Relaxed structures from a DFT study of these cases:
- the reaction C2H3O2* → C2H3O* + O* at a full inhibitor layer of acetic acid (bound by AcOH + OH* → C2H3O2* + H2O; 3.8 per nm²) on a disordered RuO2 layer on Ru(0001), with 3.8 OH per nm² (a model of ruthenium's native oxide)
- the reaction C2H3O2* → CH3* + CO2 at a full inhibitor layer of acetic acid (bound by AcOH + OH* → C2H3O2* + H2O; 3.8 per nm²) on a disordered RuO2 layer on Ru(0001), with 3.8 OH per nm² (a model of ruthenium's native oxide)

They can include metastable forms and reference structures, such as a clean host or a free molecule. Learned potentials proposed many of the starting structures, and made any amorphous part.

A slab (C11H18O39Ru91, net moment 0.9 μB), relaxed in r2SCAN+rVV10 with the first 25 atoms held:
159
Lattice="13.485 0 0 -6.7425 11.6784 0 0 0 27.5" pbc="T T F"
Ru 1.348 0.779 6
Ru 4.045 0.779 6
Ru 6.742 0.779 6
Ru 9.439 0.779 6
Ru 12.136 0.779 6
Ru 0 3.114 6
Ru 2.697 3.114 6
Ru 5.394 3.114 6
Ru 8.091 3.114 6
Ru 10.788 3.114 6
Ru -1.349 5.45 6
Ru 1.348 5.45 6
Ru 4.045 5.45 6
Ru 6.742 5.45 6
Ru 9.439 5.45 6
Ru -2.697 7.786 6
Ru 0 7.786 6
Ru 2.697 7.786 6
Ru 5.394 7.786 6
Ru 8.091 7.786 6
Ru -4.046 10.121 6
Ru -1.349 10.121 6
Ru 1.348 10.121 6
Ru 4.045 10.121 6
Ru 6.742 10.121 6
Ru 5.383 1.557 8.048
Ru 1.353 3.891 8.029
Ru 6.724 3.887 7.99
Ru 9.439 3.89 7.999
Ru -2.663 6.236 8.028
Ru -0.02 6.241 8.045
Ru 2.722 6.234 8.044
Ru 5.393 6.237 8.041
Ru 8.09 6.264 8.028
Ru -4.04 8.541 8.032
Ru 6.741 8.547 8.025
Ru 1.353 8.57 8.041
Ru -5.378 10.914 8.031
Ru 5.382 10.921 8.047
Ru 0.01 1.539 8.073
Ru 8.09 1.53 8.056
Ru 10.781 1.537 8.071
Ru 2.688 1.556 8.1
Ru -1.353 3.903 8.061
Ru 4.044 3.891 8.057
Ru -1.337 8.582 8.077
Ru 4.083 8.583 8.08
Ru -2.696 10.902 8.053
Ru -0.019 10.889 8.08
Ru 2.703 10.88 8.078
Ru 6.789 5.393 10.017
Ru 9.465 5.449 10.006
Ru 1.349 5.514 10.034
Ru 6.783 10.233 10.026
Ru 8.116 3.042 10.057
Ru 5.449 3.082 10.12
Ru 10.726 3.095 10.056
Ru -0.023 3.178 10.066
Ru 4.102 5.446 10.134
Ru -2.688 7.782 10.122
Ru 0.013 7.786 10.135
Ru 2.777 7.773 10.109
Ru -4.049 10.114 10.062
Ru 1.317 0.795 10.237
Ru 6.7 0.764 10.166
Ru 4.063 0.86 10.197
Ru 9.421 0.867 10.204
Ru 12.166 0.855 10.207
Ru 2.656 3.147 10.173
Ru -1.3 5.447 10.229
Ru 5.434 7.684 10.2
Ru 8.178 7.806 10.167
Ru 1.239 10.025 10.162
Ru -1.365 10.104 10.249
Ru 4.221 10.06 10.241
O 2.618 10.753 11.359
O 8.949 2.302 11.682
O -0.7 4.121 11.791
O 6.992 4.903 11.948
O 9.63 5.056 11.887
O 1.242 5.93 12.015
O 6.765 0.753 12.142
O 4.098 1.229 12.15
O 2.219 3.344 12.084
O 3.049 7.847 12.093
O 5.014 9.999 12.136
O -2.397 10.127 12.052
O 1.27 1.019 12.235
O 11.986 1.2 12.192
O 5.634 7.375 12.189
O 8.443 7.694 12.2
O 4.113 5.212 12.287
Ru 6.746 8.929 12.274
Ru 6.489 11.402 12.264
Ru -3.934 11.466 12.266
Ru 7.047 2.762 12.382
Ru 4.101 3.158 12.473
Ru 1.79 9.266 12.626
Ru -0.191 7.348 12.666
Ru -2.89 8.119 12.66
O -5.447 10.297 12.743
Ru -2.144 5.33 12.81
Ru -0.537 10.575 12.817
Ru 0.788 4.315 13.102
Ru 8.305 5.809 13.109
Ru 2.731 6.346 13.244
Ru 5.816 5.737 13.265
O 5.673 3.573 13.505
O -1.245 8.675 13.524
O 10.998 3.613 13.848
O -0.497 5.714 13.795
O -3.367 6.549 13.753
O 1.356 7.73 13.792
O 1.011 10.438 13.819
O 8.215 3.939 13.853
O 0.133 2.844 13.984
Ru 12.004 1.915 14.105
O 10.233 1.343 14.265
O -3.605 11.321 14.31
O 6.045 11.563 14.333
O 7.169 6.501 14.427
O 3.416 2.887 14.538
O 4.36 6.549 14.5
O 6.094 9.333 14.472
O -1.358 11.512 14.468
O 2.18 4.774 14.654
Ru 9.414 2.98 14.832
C 5.728 10.434 14.914
C -2.527 11.517 14.94
C 2.733 3.709 15.167
H 9.169 5.456 15.713
C 4.25 6.912 15.792
H 4.002 11.11 15.922
O 12.172 2.179 16.153
C 9.61 4.574 16.171
O 3.256 7.477 16.18
C 4.904 10.536 16.155
H 10.677 4.734 16.332
C 4.102 0.074 16.42
H 5.786 5.559 16.459
H 6.233 7.247 16.458
H 4.63 9.552 16.523
H 1.381 3.108 16.639
C 2.408 3.488 16.607
H 3.08 0.328 16.689
H 4.797 0.857 16.716
O 9.989 2.093 16.668
C 5.412 6.561 16.67
H -2.345 10.833 16.93
H 5.466 11.088 16.911
C 11.21 2.037 16.969
H 3.08 2.763 17.057
H 9.102 4.316 17.101
H 2.423 4.439 17.137
H 5.102 6.653 17.709
C 11.558 1.822 18.413
H 12.589 1.497 18.525
H 10.871 1.101 18.853
H 11.424 2.77 18.939
